First-principles data

According to r2SCAN on r2SCAN+rVV10 geometries, an M-phase (P21/c) HfO2 (-111) film with 8 layers of metal ions and vacuum on both sides (in-plane cell optimized, areas taken as A0 (as cut), no surface passivation) (remark: not checked against measurements) has a surface energy σ (mean of both faces) of 1.26 J m⁻², an excess energy over the monoclinic bulk crystal (space group P21/c) of 213.5 meV per cation and an absolute electrostatic potential energy difference between the vacuum regions on either side of the slab of 0.00 eV.
According to r2SCAN on r2SCAN+rVV10 geometries, a (11-20) slab in vacuum with 10 cation layers cleaved from bulk wurtzite GaN (space group P6_3mc) (4 H2O adsorbed on each surface per 29 Å² cell) (remark: the same calculation in r2SCAN+rVV10 missed its lab check) has a surface energy σ (mean of both faces, relative to the crystal and free H2O at 0 K) of -1.57 J m⁻² and an adsorption energy per H2O relative to the bare film (negative if favorable) of -1.578 eV.
At the PBEsol on r2SCAN+rVV10 geometries level, a free-standing (010) film of 6 cation layers cut from polar orthorhombic (Pca21) ZrO2 (polar axis c, with 1 H2O taken up on each face per 27 Å² cell) (remark: the same calculation in r2SCAN+rVV10 missed its lab check) shows a surface energy σ (mean of both faces, relative to the crystal and free H2O at 0 K) of 0.68 J m⁻² and an adsorption energy per H2O relative to the bare film (negative if favorable) of -1.731 eV.
At the r2SCAN on r2SCAN+rVV10 geometries level, an unsupported (100) thin film of fluorite-structured CeO2 (Fm-3m) with 6 cation layers (4 H2O adsorbed on each surface per 29 Å² cell) (remark: the same calculation in r2SCAN+rVV10 missed its lab check) shows a surface energy σ (mean of both faces, relative to the crystal and free H2O at 0 K) of -0.74 J m⁻² and an adsorption energy per H2O relative to the bare film (negative if favorable) of -1.110 eV.
According to PBEsol on r2SCAN+rVV10 geometries, a substrate-free Hf0.5Zr0.5O2 film with a thickness of 6 cation layers, cut parallel to the (101) plane of the polar Pca21 crystal (spontaneous polarization along c, Hf/Zr/Hf/Zr plane sequence, 1 OH⁻/37 Å² added to the + face, 1 H⁺/37 Å² to the − face) (remark: not checked against measurements) has a surface energy σ (mean of both faces, relative to the crystal and free H2O at 0 K) of 1.19 J m⁻², a ΔE vs. bulk m-phase (P21/c) and free H2O at 0 K of 512.5 meV per cation, an E_rel of the parent crystal (reference: bulk monoclinic P21/c) of 55.2 meV per cation and a H2O adsorption energy per pair of charges placed on the faces, relative to the clean slab (negative if exothermic) of -2.767 eV.
According to optB88-vdW//rev-vdW-DF2, the (001) surface of PtSi (#62) (outer planes as cut: Si/Pt/Pt/Si at depths of 0.0/0.7/1.3/2.0 Å, axes: 5.7 × 3.6 × 6.0 Å) (remark: not checked against measurements) has a surface energy σ of 1.51 J m⁻².
At the RPBE//rev-vdW-DF2 level, the (100) surface of CuAl (#12) (outer planes as cut: Al/Al/Cu/Cu at depths of 0.0/0.3/1.2/1.3 Å, axes: 12.1 × 4.1 × 6.9 Å) (remark: not checked against measurements) shows a surface energy σ (at mid-range chemical potentials) of 1.35 J m⁻².
At the LDA on r2SCAN+rVV10 geometries level, a free-standing (01-12) film of 6 cation layers cut from α (corundum, R-3c) Al2O3 (indexed on a 4.8 × 4.8 × 13.0 Å cell, bare) (remark: not checked against measurements) shows a surface energy σ (mean of both faces) of 2.04 J m⁻², an energy relative to the bulk α (corundum, R-3c) phase of 515.5 meV per cation and an absolute electrostatic potential energy difference between the vacuum regions on either side of the slab of 0.01 eV.
At the r2SCAN+rVV10 level, a free-standing (001) film of 10 cation layers cut from α-PbO2-type (Pbcn) TiO2 (indexed on a 4.5 × 5.5 × 4.9 Å cell, bare) (remark: not checked against measurements) shows a surface energy σ (mean of both faces) of 1.55 J m⁻² and an absolute electrostatic potential energy difference between the vacuum regions on either side of the slab of 0.00 eV.
According to r2SCAN+rVV10, a (11-20) slab in vacuum with 10 cation layers cleaved from bulk wurtzite AlN (space group P6_3mc) (bare slab subjected to a biaxial strain of -2%) (remark: not checked against measurements) has a surface energy σ (mean of both faces, relative to the equally strained crystal) of 2.87 J m⁻², an energy relative to the bulk wurtzite (P63mc) phase without strain of 481.4 meV per cation, an energy of the equally strained crystal that it was cut from relative to the bulk wurtzite (P63mc) phase without strain of 22.2 meV per cation and an absolute electrostatic potential energy difference between the vacuum regions on either side of the slab of 0.00 eV.
According to LDA on r2SCAN+rVV10 geometries, a (0001) slab in vacuum with 4 cation layers cleaved from bulk wurtzite ZnO (space group P6_3mc) (2×2 supercell, 2 OH⁻ adsorbed on the positive surface and as many H⁺ on the negative surface per 36 Å² cell) (remark: not checked against measurements) has a surface energy σ (mean of both faces, relative to the crystal and free H2O at 0 K) of 0.49 J m⁻² and an energy relative to bulk wurtzite (P63mc) and isolated H2O at 0 K of 137.0 meV per cation.
According to RPBE//rev-vdW-DF2, the (111) surface of NiSi (Pnma) (outer planes as cut: Ni/Ni/Si/Ni at depths of 0.0/0.3/1.0/1.2 Å, axes: 5.2 × 3.4 × 5.6 Å) (remark: not checked against measurements) has a surface energy σ (at mid-range chemical potentials) of 1.72 J m⁻².
At the r2SCAN+rVV10 on rescaled PBEsol geometries level, the (375) surface of CoSi2 (structure: fluorite (C1), reconstruction: none, vicinal to: (111), terrace termination: full Si-Co-Si layer, edge termination: lowest in PBEsol energy at mid-range μ, least coordinated atom: Si (CN 5), Si surplus over bulk and terraces: 1 per period) (remark: not checked against measurements) shows a surface energy σ (chemical potentials midway between the pure elements' limits) of 2.20 J m⁻².
At the LDA on rescaled PBEsol geometries level, the (210) surface of RuAl (#221) (off-axis (110), non-reconstructed, step termination of second-lowest PBEsol energy at midpoint μ, min. coordination 8 at Ru, Al deficiency of 0.5 atoms/period after accounting for bulk and terraces) (remark: not checked against measurements) shows a surface energy σ (chemical potentials midway between the pure elements' limits) of 3.63 J m⁻².
According to RPBE on rescaled PBEsol geometries, the (465) surface of Ir (#225) (miscut from (111), without reconstruction) (remark: not checked against measurements) has a surface energy σ of 2.32 J m⁻².
According to optB88-vdW//rev-vdW-DF2, the (210) surface of Mo3Al (#223) (outer planes as cut: Mo/AlMo4/Mo/Al at depths of 0.0/0.6/1.1/1.7 Å) (remark: not checked against measurements) has a surface energy σ (at mid-range chemical potentials) of 3.06 J m⁻².